Computed values

Calculations on bis(cyclopentadienyl)dimethylhafnium adsorbed on a full inhibitor layer of bis(dimethylamino)dimethylsilane (bound by SiMe2(NMe2)2 + H* → SiC4H12N* + C2H7N; 2.1 per nm²) on a-SiO$_2$ slab with 4.1 surface OH per nm² (1.45 nm² supercell) with transition-state theory on r2SCAN+rVV10 (remark: not checked against measurements; one patch of a glass that a learned potential made; the slab has a lower form; with estimated vibrations) yield a Arrhenius activation energy of molecular desorption (250 °C) of 0.73 eV, a log10 of the prefactor of molecular desorption in s⁻¹ (250 °C) of 17.8, a log10 of the rate constant of molecular desorption in s⁻¹ (150 °C) of 9.1, a log10 of the rate constant of molecular desorption in s⁻¹ (250 °C) of 10.8 and a log10 of the rate constant of molecular desorption in s⁻¹ (350 °C) of 11.9.